Relaxed structures from a DFT study of an O vacancy near the interface of amorphous Al2O3 on β-Ga2O3(-201)

They can include metastable forms and reference structures, such as a clean host or a free molecule. Learned potentials proposed many of the starting structures, and made any amorphous part.

A periodic cell (Al48Ga60O161, charge -1, net moment 1 μB), relaxed in r2SCAN:
269
Lattice="10.5862 0 0 0.3246 10.5813 0 0 0 25.3893" pbc="T T T"
Al 0.457 9.929 0.03
Ga 5.964 8.681 0.122
Ga 3.674 6.652 0.223
Ga 9.874 2.248 0.348
Ga 7.824 0.144 0.418
Ga 1.686 4.228 0.452
O 3.377 4.849 0.81
O 5.445 6.939 0.771
O 7.605 9.072 1.02
O 0.98 2.66 1.078
O 0.397 5.511 1.062
O 4.76 9.954 1.091
O 9.586 0.466 1.17
O 3.878 1.908 1.234
O 6.203 4.018 1.152
O 8.386 6.131 1.152
O 6.65 1.435 1.25
O 2.6 7.694 1.273
O 10.485 8.492 1.3
O 1.841 10.426 1.308
O 8.803 3.385 1.391
Ga 6.453 5.88 2.016
Ga 4.338 3.759 2.088
Ga 2.073 1.598 2.235
Ga 8.687 8.021 2.184
Ga 3.207 9.273 2.168
Ga 1.035 7.187 2.251
Ga 5.06 0.791 2.423
Ga 7.269 2.894 2.483
Ga 9.378 4.944 2.478
Ga 10.837 10.111 2.632
O 4.935 5.308 3.119
O 7.115 7.358 3.142
O 2.756 3.21 3.155
O 3.309 0.382 3.295
O 5.503 2.523 3.329
O 9.89 6.712 3.256
O 7.664 4.633 3.354
O 2.07 6.026 3.421
O 4.282 8.184 3.405
O 1.481 8.83 3.409
O 9.253 9.446 3.446
O 0.624 1.074 3.488
O 6.454 10.251 3.498
O 8.328 1.761 3.596
O 10.519 3.922 3.567
Ga 3.781 6.492 3.962
Ga 5.982 8.53 4.014
Ga 1.656 4.356 4.081
Ga 7.79 0.097 4.161
Ga 10.009 2.26 4.17
Ga 9.745 6.884 5.136
Ga 3.171 0.532 5.16
Ga 5.371 2.652 5.193
Ga 7.555 4.769 5.207
Ga 1.362 8.963 5.258
O 4.88 0.963 5.713
O 9.258 5.206 5.743
O 0.843 7.279 5.745
O 7.07 3.083 5.759
O 3.054 9.437 5.75
O 4.214 3.845 5.942
O 1.48 4.492 5.947
O 6.401 5.97 5.934
O 3.655 6.611 5.87
O 8.602 8.068 5.943
O 5.85 8.714 5.895
O 7.673 0.264 5.999
O 2.037 1.72 5.978
O 9.859 2.397 6.016
O 10.778 10.18 5.998
Ga 4.842 5.394 6.934
Ga 7.048 7.495 6.943
Ga 4.087 8.356 6.943
Ga 0.477 1.142 7.029
Ga 8.103 2.019 7.02
Ga 2.663 3.257 6.975
Ga 10.282 4.143 7.009
Ga 1.89 6.239 6.971
Ga 9.223 9.602 7.008
Ga 6.242 10.484 6.966
O 9.282 0.786 8.046
O 6.528 1.452 8.005
O 0.909 2.905 8.024
O 3.103 5.022 7.995
O 0.347 5.655 8.028
O 5.272 7.128 7.977
O 2.52 7.787 7.969
O 7.451 9.223 7.978
O 4.709 9.893 7.976
O 8.724 3.559 8.055
O 1.531 0.074 8.237
O 3.704 2.201 8.216
O 5.886 4.345 8.209
O 8.08 6.436 8.216
O 10.264 8.518 8.22
Ga 3.237 0.505 8.758
Ga 5.383 2.67 8.755
Ga 7.573 4.778 8.797
Ga 9.775 6.849 8.8
Ga 1.367 8.97 8.778
Ga 5.159 7.243 9.842
Ga 7.375 9.312 9.832
Ga 8.999 1.028 9.94
Ga 0.782 3.017 9.888
Ga 2.991 5.126 9.862
O 0.21 1.355 10.429
O 2.505 3.445 10.435
O 4.688 5.563 10.446
O 6.863 7.65 10.42
O 9.053 9.785 10.403
O 3.107 0.638 10.616
O 5.419 2.731 10.64
O 4.028 8.45 10.633
O 1.256 9.088 10.643
O 6.202 10.524 10.581
O 10.233 4.246 10.689
O 7.509 4.856 10.676
O 1.86 6.345 10.667
O 9.666 6.982 10.678
Ga 6.799 1.471 11.291
Ga 1.325 0.282 11.604
Ga 4.654 10.022 11.646
Ga 3.563 2.362 11.684
Ga 5.737 4.497 11.697
Ga 0.315 5.804 11.686
Ga 7.889 6.674 11.721
Ga 2.485 7.89 11.659
Ga 10.087 8.75 11.655
Ga 8.723 3.835 11.825
O 1.96 1.801 12.628
O 4.642 1.118 12.719
O 7.031 3.331 12.719
O 4.171 3.925 12.668
O 6.345 6.058 12.708
O 8.53 8.2 12.681
O 2.863 9.603 12.668
O 10.708 10.277 12.658
O 7.514 0.495 12.808
O 9.711 2.582 12.827
O 9.138 5.462 12.824
O 0.688 7.532 12.786
O 5.688 8.913 12.835
O 1.315 4.69 12.873
O 3.477 6.839 12.952
Ga 9.22 0.899 13.351
Ga 0.833 3.004 13.385
Ga 3.004 5.133 13.446
Ga 7.36 9.396 13.394
Ga 5.176 7.269 13.457
Al 2.795 9.735 14.429
Al 4.665 1.2 14.49
Al 6.904 3.368 14.515
Al 9.154 5.507 14.646
Al 0.571 7.649 14.593
O 6.294 1.758 14.984
O 4.452 10.143 14.956
O 8.558 3.876 15.083
O 0.206 5.984 15.134
O 1.3 0.245 15.154
O 9.086 0.988 15.185
O 0.74 2.915 15.217
O 5.685 4.519 15.2
O 2.171 8.239 15.161
O 7.268 9.509 15.245
O 2.903 5.043 15.262
O 8.02 6.685 15.336
O 5.343 7.371 15.312
O 3.532 2.302 15.354
O 9.994 8.757 15.4
Al 6.435 6.064 15.914
Al 1.866 1.718 16.005
Al 7.301 0.676 16.108
Al 4.076 3.887 16.091
Al 9.649 2.731 16.214
Al 5.564 9.058 16.157
Al 10.508 10.358 16.168
Al 1.377 5.16 16.444
Al 8.463 8.306 16.428
Al 2.347 8.314 16.962
O 5.65 0.135 17.063
O 0.107 1.377 17.126
O 7.973 2.256 17.065
O 10.486 4.179 17.183
O 8.725 10.203 17.23
O 6.754 8.095 17.337
O 3.954 9.048 17.265
O 2.651 4.165 17.426
O 6.926 5.252 17.396
O 1.522 6.783 17.351
O 2.607 1.038 17.548
O 1.042 9.457 17.455
O 5.097 3.512 17.662
O 9.316 7.194 17.704
Al 4.096 0.143 17.913
Al 6.976 3.404 18.088
Al 1.078 0.429 18.287
Al 8.209 5.948 18.361
Al 3.811 4.111 18.72
Al 0.335 7.425 18.69
Al 7.796 0.541 18.81
Al 10.222 4.107 18.916
O 8.468 4.257 18.978
Al 6.626 8.277 19.109
O 6.626 1.915 19.168
O 10.71 5.747 19.555
O 2.102 7.906 19.627
O 4.368 0.441 19.663
O 4.173 5.559 19.654
O 7.48 6.81 19.719
O 4.922 8.339 19.707
O 7.546 9.637 19.701
O 9.148 0.691 19.879
O 0.467 2.874 19.855
O 10.298 8.586 19.92
O 1.169 0.172 19.956
O 3.486 2.936 19.999
Al 3.608 7.174 20.11
Al 5.215 2.063 20.278
Al 1.94 3.067 20.823
Al 4.411 9.711 20.795
Al 10.527 1.275 20.902
Al 1.228 9.102 20.855
Al 9.054 9.608 20.866
O 5.813 3.717 20.965
Al 5.028 5.295 21.338
Al 0.326 5.82 21.306
Al 7.985 6.498 21.394
O 1.665 4.658 21.67
O 9.237 5.237 21.827
O 4.088 6.858 21.793
O 2.914 9.426 21.768
O 8.641 8.035 21.925
O 10.598 10.24 21.915
O 5.391 1.471 21.972
O 1.571 1.821 21.956
O 0.9 7.327 21.998
O 6.405 6.236 22.071
O 5.552 9.312 22.072
O 9.495 2.21 22.228
O 8.142 10.559 22.305
Al 6.16 0.066 22.744
Al 5.605 3.13 22.766
O 4.285 4.402 22.76
Al 5.481 7.642 22.826
Al 8.887 3.733 22.893
Al 9.256 0.646 23.217
Al 2.646 4.753 23.177
O 7.19 3.699 23.486
Al 3.099 9.409 23.561
Al 1.735 1.715 23.683
Al 0.976 7.367 23.735
Al 8.623 8.28 23.681
O 6.914 7.957 23.987
O 3.054 0.529 24.099
O 2.058 3.4 24.152
O 2.193 6.134 24.204
O 9.863 7.032 24.234
O 4.267 8.162 24.176
O 1.52 8.951 24.255
O 0.233 1.02 24.352
O 5.272 2.412 24.406
O 9.754 4.146 24.395
O 9.41 9.721 24.392
O 6.198 10.493 24.494
O 8.258 1.663 24.664
Al 4.49 0.964 25.151
Al 6.82 2.876 25.154
Al 9.582 5.648 25.296

A periodic cell (Al48Ga60O161, charge +1, net moment 1 μB), relaxed in r2SCAN:
269
Lattice="10.5862 0 0 0.3246 10.5813 0 0 0 25.3893" pbc="T T T"
Al 0.463 9.929 0.026
Ga 5.974 8.674 0.123
Ga 3.682 6.652 0.211
Ga 9.884 2.25 0.344
Ga 7.832 0.136 0.417
Ga 1.694 4.23 0.437
O 3.381 4.85 0.824
O 5.45 6.936 0.788
O 7.605 9.071 1.042
O 0.989 2.668 1.09
O 0.4 5.509 1.074
O 4.767 9.944 1.104
O 9.596 0.462 1.18
O 3.886 1.905 1.238
O 6.212 4.01 1.158
O 8.391 6.127 1.165
O 6.656 1.423 1.267
O 2.616 7.682 1.284
O 10.491 8.483 1.311
O 1.853 10.422 1.315
O 8.825 3.376 1.417
Ga 6.463 5.876 2.015
Ga 4.346 3.754 2.082
Ga 2.084 1.594 2.227
Ga 1.044 7.175 2.238
Ga 8.696 8.015 2.183
Ga 3.219 9.267 2.16
Ga 5.077 0.782 2.411
Ga 7.278 2.888 2.475
Ga 9.391 4.937 2.474
Ga 10.849 10.103 2.627
O 4.949 5.298 3.131
O 2.774 3.199 3.171
O 7.129 7.349 3.161
O 3.326 0.378 3.299
O 5.513 2.516 3.334
O 9.9 6.705 3.262
O 7.675 4.627 3.359
O 2.076 6.025 3.432
O 4.29 8.183 3.422
O 1.497 8.822 3.404
O 0.638 1.067 3.493
O 9.268 9.435 3.461
O 6.456 10.251 3.518
O 8.328 1.762 3.609
O 10.526 3.928 3.582
Ga 3.791 6.487 3.945
Ga 5.993 8.526 4.008
Ga 7.801 0.092 4.147
Ga 10.017 2.257 4.14
Ga 1.669 4.349 4.066
Ga 3.205 0.518 5.149
Ga 9.761 6.872 5.128
Ga 5.387 2.642 5.184
Ga 7.568 4.761 5.199
Ga 1.394 8.944 5.238
O 4.9 0.961 5.739
O 7.077 3.081 5.771
O 9.265 5.204 5.751
O 0.852 7.275 5.75
O 3.073 9.434 5.76
O 4.235 3.832 5.946
O 1.501 4.481 5.938
O 6.421 5.954 5.949
O 3.674 6.6 5.861
O 5.87 8.705 5.899
O 7.692 0.251 5.993
O 2.077 1.708 5.976
O 9.882 2.387 5.996
O 8.618 8.044 5.957
O 10.808 10.155 5.979
Ga 4.86 5.378 6.928
Ga 1.908 6.227 6.947
Ga 4.108 8.346 6.93
Ga 0.518 1.123 6.977
Ga 8.126 2.009 6.991
Ga 2.689 3.248 6.971
Ga 10.305 4.132 6.98
Ga 7.06 7.484 6.953
Ga 9.248 9.578 6.976
Ga 6.268 10.47 6.965
O 9.34 0.756 7.981
O 6.585 1.426 8.037
O 0.926 2.899 7.999
O 8.75 3.536 8.049
O 3.116 5.018 7.979
O 0.361 5.645 8.02
O 5.286 7.119 7.966
O 2.541 7.769 7.961
O 7.465 9.226 7.992
O 4.734 9.882 7.994
O 1.55 0.064 8.229
O 3.731 2.195 8.227
O 5.897 4.321 8.218
O 8.085 6.423 8.232
O 10.275 8.52 8.23
Ga 3.251 0.501 8.754
Ga 5.421 2.636 8.764
Ga 7.59 4.751 8.778
Ga 9.787 6.842 8.784
Ga 1.393 8.954 8.761
Ga 9.17 0.938 9.832
Ga 0.766 3.055 9.848
Ga 2.981 5.156 9.833
Ga 5.17 7.258 9.818
Ga 7.341 9.394 9.844
O 0.288 1.365 10.406
O 2.479 3.479 10.402
O 4.676 5.588 10.415
O 6.854 7.705 10.415
O 9.036 9.826 10.413
O 5.849 0.005 10.638
O 3.125 0.65 10.627
O 5.379 2.757 10.65
O 1.837 6.353 10.642
O 3.997 8.435 10.596
O 1.255 9.094 10.629
O 10.211 4.261 10.658
O 7.489 4.831 10.667
O 9.657 6.995 10.664
Ga 1.343 0.277 11.612
Ga 4.61 9.952 11.612
Ga 3.484 2.419 11.655
Ga 5.7 4.535 11.662
Ga 0.299 5.809 11.675
Ga 7.88 6.693 11.694
Ga 2.459 7.876 11.656
Ga 10.089 8.75 11.652
Ga 6.32 1.499 11.789
Ga 8.715 3.85 11.816
O 1.962 1.809 12.631
O 4.142 3.95 12.636
O 10.71 10.285 12.632
O 4.682 1.185 12.748
O 6.983 3.247 12.7
O 6.336 6.06 12.676
O 8.53 8.203 12.663
O 2.874 9.609 12.658
O 7.532 0.464 12.776
O 9.701 2.571 12.767
O 1.301 4.687 12.844
O 9.115 5.466 12.8
O 0.687 7.537 12.776
O 5.682 8.911 12.82
O 3.473 6.839 12.93
Ga 9.226 0.899 13.348
Ga 0.811 3.01 13.381
Ga 7.36 9.368 13.416
Ga 2.978 5.146 13.451
Ga 5.168 7.265 13.46
Al 2.777 9.736 14.433
Al 6.893 3.378 14.541
Al 4.642 1.208 14.565
Al 9.139 5.527 14.635
Al 0.56 7.656 14.602
O 4.435 10.143 14.928
O 6.289 1.756 14.96
O 8.555 3.888 15.031
O 1.284 0.258 15.131
O 0.193 5.988 15.112
O 9.074 0.988 15.17
O 0.713 2.918 15.199
O 5.673 4.534 15.188
O 2.159 8.242 15.157
O 7.254 9.515 15.245
O 2.883 5.052 15.256
O 8.002 6.701 15.316
O 5.331 7.377 15.302
O 3.505 2.32 15.361
O 9.975 8.767 15.392
Al 6.427 6.08 15.925
Al 1.831 1.723 16.015
Al 7.288 0.692 16.12
Al 4.055 3.904 16.105
Al 9.634 2.749 16.207
Al 5.546 9.062 16.165
Al 10.495 10.365 16.168
Al 8.453 8.309 16.439
Al 1.361 5.173 16.452
O 5.613 0.157 17.027
O 7.949 2.298 17.007
Al 2.331 8.323 16.974
O 0.097 1.391 17.112
O 10.474 4.185 17.173
O 8.704 10.223 17.235
O 1.496 6.793 17.339
O 6.737 8.099 17.334
O 3.942 9.057 17.254
O 2.645 4.183 17.426
O 6.933 5.253 17.387
O 1.028 9.477 17.442
O 2.588 1.043 17.545
O 5.09 3.521 17.652
O 9.303 7.194 17.7
Al 4.077 0.149 17.919
Al 6.97 3.405 18.084
Al 1.059 0.441 18.294
Al 8.213 5.936 18.368
Al 3.807 4.112 18.725
Al 0.323 7.413 18.698
Al 7.787 0.513 18.843
Al 10.218 4.094 18.914
O 8.463 4.241 18.973
O 6.626 1.9 19.146
Al 6.615 8.257 19.118
O 10.697 5.737 19.551
O 2.096 7.899 19.613
O 4.37 0.434 19.662
O 4.171 5.557 19.656
O 7.477 6.794 19.721
O 4.913 8.332 19.709
O 7.539 9.615 19.714
O 0.469 2.858 19.844
O 9.148 0.677 19.888
O 10.294 8.577 19.923
O 1.167 0.162 19.958
O 3.486 2.926 19.991
Al 3.599 7.168 20.118
Al 5.218 2.056 20.274
Al 1.94 3.055 20.817
Al 4.41 9.706 20.798
Al 10.529 1.263 20.911
Al 1.228 9.093 20.853
Al 9.056 9.588 20.88
O 5.816 3.708 20.956
Al 5.029 5.287 21.335
Al 0.325 5.808 21.304
Al 7.984 6.483 21.398
O 1.663 4.646 21.664
O 9.24 5.225 21.834
O 4.083 6.848 21.801
O 2.911 9.413 21.767
O 8.643 8.02 21.929
O 10.599 10.227 21.924
O 5.4 1.462 21.97
O 1.57 1.812 21.953
O 0.905 7.313 21.997
O 6.405 6.227 22.075
O 5.542 9.304 22.084
O 9.496 2.199 22.236
O 8.143 10.54 22.318
Al 6.159 0.056 22.748
Al 5.609 3.122 22.758
O 4.288 4.391 22.756
Al 5.481 7.629 22.828
Al 8.892 3.725 22.897
Al 9.259 0.637 23.218
Al 2.649 4.746 23.167
O 7.193 3.692 23.486
Al 3.102 9.396 23.559
Al 1.739 1.707 23.678
Al 0.979 7.357 23.732
Al 8.625 8.276 23.68
O 6.916 7.949 23.995
O 3.055 0.518 24.101
O 2.062 3.394 24.151
O 2.191 6.117 24.215
O 9.866 7.028 24.24
O 4.266 8.143 24.19
O 1.524 8.939 24.263
O 0.238 1.017 24.36
O 5.272 2.407 24.406
O 9.754 4.133 24.412
O 9.41 9.717 24.406
O 6.201 10.487 24.504
O 8.26 1.663 24.68
Al 4.489 0.962 25.142
Al 6.821 2.871 25.141
Al 9.584 5.646 25.297

A periodic cell (Al48Ga60O161, charge +2), relaxed in HSE06:
269
Lattice="10.5862 0 0 0.3246 10.5813 0 0 0 25.3893" pbc="T T T"
Al 0.463 9.939 0.018
Ga 5.974 8.684 0.11
Ga 3.682 6.656 0.193
Ga 9.882 2.257 0.341
Ga 7.838 0.143 0.415
Ga 1.691 4.236 0.42
O 3.375 4.855 0.818
O 5.449 6.944 0.774
O 7.603 9.081 1.036
O 0.991 2.677 1.082
O 6.218 4.01 1.148
O 0.4 5.517 1.068
O 4.765 9.945 1.105
O 9.598 0.467 1.177
O 3.887 1.905 1.234
O 8.396 6.131 1.166
O 6.654 1.425 1.264
O 2.625 7.676 1.287
O 10.488 8.488 1.318
O 1.851 10.426 1.318
O 8.837 3.377 1.431
Ga 6.462 5.885 1.991
Ga 4.344 3.755 2.062
Ga 3.221 9.269 2.139
Ga 2.08 1.598 2.219
Ga 1.045 7.172 2.216
Ga 8.696 8.026 2.174
Ga 5.076 0.787 2.392
Ga 7.272 2.9 2.456
Ga 9.388 4.944 2.463
Ga 10.849 10.105 2.619
O 4.953 5.3 3.107
O 7.128 7.355 3.147
O 2.775 3.201 3.164
O 3.325 0.381 3.298
O 5.513 2.518 3.331
O 9.904 6.707 3.265
O 7.679 4.629 3.362
O 2.073 6.032 3.445
O 4.286 8.189 3.436
O 1.502 8.818 3.385
O 0.627 1.078 3.486
O 9.259 9.449 3.456
O 6.444 10.258 3.521
O 8.312 1.778 3.607
O 10.524 3.943 3.586
Ga 3.799 6.482 3.918
Ga 1.67 4.348 4.05
Ga 5.996 8.529 3.988
Ga 7.789 0.11 4.122
Ga 10.001 2.273 4.109
Ga 3.241 0.492 5.14
Ga 9.792 6.841 5.121
Ga 5.404 2.632 5.176
Ga 7.584 4.748 5.196
Ga 1.436 8.907 5.203
O 4.919 0.954 5.747
O 7.085 3.077 5.781
O 9.278 5.191 5.761
O 3.705 6.572 5.847
O 0.868 7.269 5.774
O 3.084 9.424 5.784
O 1.515 4.456 5.938
O 5.899 8.695 5.899
O 10.848 10.118 5.931
O 7.705 0.25 5.981
O 2.12 1.67 6.009
O 9.885 2.378 5.981
O 4.259 3.802 5.978
O 6.456 5.934 5.984
O 8.659 8.006 5.99
Ga 0.527 1.111 6.869
Ga 4.886 5.355 6.933
Ga 1.939 6.175 6.909
Ga 4.167 8.321 6.889
Ga 9.264 9.572 6.874
Ga 8.126 2.017 7.013
Ga 2.706 3.232 6.99
Ga 10.309 4.129 6.994
Ga 7.081 7.473 6.972
Ga 6.277 10.473 6.979
O 9.397 0.704 7.908
O 2.627 7.688 7.943
O 6.598 1.425 8.047
O 0.915 2.885 8.004
O 3.121 4.994 7.984
O 0.364 5.679 8.016
O 5.315 7.12 7.971
O 7.486 9.243 7.999
O 4.708 9.887 7.991
O 8.757 3.531 8.057
O 5.911 4.311 8.245
O 1.465 0.033 8.309
O 3.728 2.179 8.262
O 8.108 6.433 8.265
O 10.316 8.614 8.312
Ga 3.22 0.494 8.774
Ga 5.425 2.625 8.779
Ga 7.606 4.756 8.789
Ga 9.802 6.88 8.801
Ga 1.535 8.818 8.761
Ga 9.953 0.138 9.524
Ga 0.717 3.049 9.849
Ga 2.963 5.167 9.836
Ga 5.161 7.282 9.819
Ga 7.349 9.453 9.846
O 2.435 3.498 10.407
O 4.657 5.613 10.41
O 6.839 7.757 10.417
O 0.293 1.359 10.469
O 9.039 9.833 10.481
O 1.825 6.396 10.64
O 3.958 8.452 10.597
O 1.193 9.166 10.591
O 5.851 0.037 10.666
O 3.119 0.659 10.653
O 5.39 2.763 10.668
O 10.188 4.261 10.679
O 7.488 4.831 10.681
O 9.654 7.009 10.686
Ga 4.606 9.959 11.613
Ga 1.365 0.311 11.716
Ga 3.457 2.451 11.662
Ga 5.687 4.556 11.655
Ga 0.292 5.814 11.673
Ga 7.853 6.728 11.693
Ga 2.449 7.883 11.707
Ga 10.061 8.734 11.752
Ga 6.253 1.52 11.874
Ga 8.702 3.914 11.887
O 4.126 3.977 12.619
O 1.952 1.855 12.661
O 9.687 2.582 12.748
O 6.978 3.257 12.716
O 6.318 6.082 12.659
O 8.49 8.217 12.693
O 2.85 9.608 12.679
O 10.704 10.294 12.662
O 7.523 0.482 12.762
O 4.634 1.201 12.785
O 1.292 4.711 12.847
O 9.111 5.514 12.823
O 0.692 7.565 12.799
O 5.663 8.925 12.824
O 3.471 6.845 12.948
Ga 9.209 0.919 13.351
Ga 0.781 3.045 13.398
Ga 7.33 9.402 13.436
Ga 2.97 5.154 13.471
Ga 5.165 7.278 13.481
Al 2.769 9.738 14.471
Al 4.62 1.216 14.611
Al 6.886 3.393 14.575
Al 0.556 7.671 14.649
Al 9.13 5.556 14.664
O 4.424 10.145 14.937
O 6.274 1.766 14.955
O 8.555 3.911 15.021
O 1.274 0.27 15.134
O 0.188 6.002 15.125
O 9.059 0.997 15.169
O 0.691 2.92 15.203
O 5.665 4.551 15.204
O 2.152 8.252 15.191
O 2.867 5.05 15.267
O 7.99 6.72 15.337
O 5.33 7.392 15.313
O 7.238 9.537 15.257
O 3.488 2.332 15.391
O 9.96 8.78 15.41
Al 6.42 6.098 15.947
Al 1.808 1.73 16.027
Al 7.271 0.713 16.135
Al 4.04 3.917 16.134
Al 9.623 2.767 16.214
Al 5.535 9.078 16.186
Al 10.477 10.383 16.179
Al 1.359 5.189 16.478
Al 8.437 8.325 16.461
O 5.584 0.182 17.018
O 7.926 2.337 16.977
Al 2.315 8.344 17.018
O 0.08 1.405 17.113
O 10.475 4.195 17.18
O 8.682 10.251 17.247
O 1.471 6.812 17.348
O 6.726 8.12 17.346
O 3.93 9.075 17.265
O 2.652 4.22 17.445
O 6.923 5.27 17.4
O 1.01 9.503 17.447
O 2.565 1.054 17.553
O 5.083 3.541 17.668
O 9.286 7.209 17.713
Al 4.057 0.166 17.926
Al 6.962 3.419 18.087
Al 1.036 0.46 18.303
Al 8.204 5.946 18.38
Al 3.809 4.133 18.747
Al 0.305 7.415 18.712
Al 7.776 0.511 18.868
Al 10.209 4.102 18.92
O 8.456 4.249 18.965
O 6.626 1.908 19.138
Al 6.609 8.263 19.134
O 10.676 5.745 19.558
O 2.098 7.917 19.599
O 4.364 0.448 19.663
O 4.165 5.577 19.672
O 7.467 6.8 19.73
O 4.908 8.346 19.715
O 7.536 9.616 19.727
O 0.457 2.864 19.843
O 9.14 0.678 19.901
O 10.296 8.586 19.927
O 1.156 0.175 19.962
O 3.477 2.937 19.995
Al 3.594 7.186 20.133
Al 5.215 2.067 20.272
Al 1.928 3.06 20.814
Al 1.227 9.107 20.845
Al 4.406 9.719 20.798
Al 10.52 1.268 20.92
Al 9.059 9.589 20.889
O 5.802 3.718 20.952
Al 5.021 5.3 21.342
Al 0.312 5.811 21.31
Al 7.978 6.486 21.407
O 1.653 4.651 21.659
O 9.23 5.226 21.839
O 4.083 6.862 21.808
O 2.907 9.418 21.759
O 8.648 8.018 21.926
O 10.596 10.23 21.927
O 5.412 1.47 21.962
O 1.555 1.821 21.951
O 0.907 7.311 21.993
O 6.398 6.236 22.08
O 5.53 9.32 22.088
O 9.487 2.199 22.243
O 8.143 10.527 22.333
Al 6.156 0.063 22.749
Al 5.601 3.13 22.749
O 4.281 4.398 22.754
Al 5.478 7.643 22.823
Al 8.884 3.725 22.902
Al 9.258 0.64 23.22
Al 2.641 4.753 23.155
O 7.185 3.687 23.481
Al 3.102 9.402 23.55
Al 1.73 1.714 23.671
Al 0.978 7.365 23.725
Al 8.624 8.296 23.669
O 6.916 7.97 23.984
O 3.046 0.525 24.094
O 2.051 3.403 24.139
O 2.19 6.122 24.21
O 9.865 7.041 24.237
O 4.263 8.15 24.188
O 1.527 8.943 24.262
O 0.234 1.025 24.362
O 5.263 2.412 24.397
O 9.738 4.141 24.417
O 9.412 9.726 24.411
O 6.189 10.495 24.502
O 8.258 1.671 24.686
Al 4.482 0.97 25.128
Al 6.813 2.867 25.125
Al 9.584 5.659 25.29
